a learned potential, on a structure that it relaxed and DFT didn't gives NiMnLiGe in #216 (partner: GaAs(110), face: (1 1 0)) a work of adhesion W<sub>ad</sub> with GaAs(110) from a machine-learning potential (structure relaxed with that potential, not DFT) of 1.57 J m⁻², a wetting ratio with GaAs(110) from a machine-learned potential (structure relaxed with that potential, not with DFT) of 0.60 and a γ<sub>int</sub> with GaAs(110) (MLIP energy and relaxed geometry, no DFT relaxation) of 0.61 J m⁻².